Simulation summary

| Formula | Case | Functional | Remark | Result |
|---|---|---|---|---|
| Si(100)-(2×1), with one F on each dimer atom | I atom (in H2ISi; bonded to Si) of reacted SiH2I2 (split into FH2ISi (with F from the slab, with no bond to the surface) and I (on Si)), coverage 0.85 per nm² | HSE06 ΔSCF on r2SCAN+rVV10 geometries | not checked against measurements; other products may be lower | I 3d5/2 XPS chemical shift referenced to the I atom bonded to Si in the free SiH₂I₂ molecule -0.61 eV |
| Ge(100)-(2×1) with the dangling bond of every dimer atom saturated by one H | Mo atom (in Cl2MoO2; bonded to 2 O and 2 Cl, and to Ge of the surface) of reacted MoO2Cl2 (inserted into a surface Ge-Ge bond), surface concentration Γ = 0.78 nm⁻² | PBEsol ΔSCF on r2SCAN+rVV10 geometries | not checked against measurements; other products may be lower; less sure, as electrons probably drifted into a level that the hole pulls down; less sure for a transition metal in a compound | Mo 3d5/2 core-electron binding energy shift (ΔCEBE) from Mo attached to 2 O and 2 Cl in an isolated MoO₂Cl₂ molecule -3.83 eV |
| monoclinic hafnium oxide | Nb-for-Hf substitution paired with a S-for-O substitution, charge -1, spin 1, on the O site with 3 Hf at a mean 2.08 Å, about C1 symmetry, nucleus: Nb with 6 O at 2.16 to 2.25 Å and 1 S at 2.34 Å, part of the defect and with the most spin | HSE06 | transition-metal guests' couplings missed their lab check; much of the isotropic part may be the PAW potential's error; the PAW potential put a test molecule's isotropic part far off; the orbital term is left out, and may be large | isotropic hyperfine parameter a(⁹³Nb) -228 MHz |
| interfacial Nb in the Cu(111)/bcc-Ta(110) coincidence-lattice supercell | areal solute density 1/0.78 nm⁻², commensurate 14:10 surface cells, θ = 10.2°, ε(Ta) = 3.1%, -2.7% | r2SCAN | this method missed its lab check; an idealized interface, with no sites tried inside the Ta; the conductor would break within itself first | effect of solute on work of separation, per solute atom, Rice-Wang (positive = cohesion-enhancing, negative = embrittling), Cu-side fracture surface carrying the solute 0.61 eV; change in work of separation per unit area (solute on the Cu fracture surface) 0.13 J m-2 |